With r2SCAN+rVV10, we obtain for 4H-SiC(000-1) with one H on each top C atom, after adsorbing 8.1 H per nm² (cell area 0.98 nm²) (remark: a rebuilt layer, which a real surface needn't reach; from a provisional projection; on the hexagonally stacked one of this polytype's two terraces) a mean H-C ICOHP for added H bonded to 1 C of -9.14 eV and a mean BO(H–C) by ICOBI, added H bonded to 1 C of 0.90.